{"formula": "HfZrO4", "sg": "Pc, #7", "case": "La_Hf–H_i pair, polar orthorhombic phase, Hf and Zr in alternate (001) planes, charge +1, spin 1/2, about C1 symmetry", "xc": "DD-PBE0 on HSE06 geometries", "remark": "a lower, rearranged state exists", "net spin on all the H atoms [electrons]": 0.00, "net spin on all the Hf atoms [electrons]": -0.02, "net spin on all the La atoms [electrons]": 0.03, "net spin on all the O atoms [electrons]": 0.99, "net spin on all the Zr atoms [electrons]": -0.01}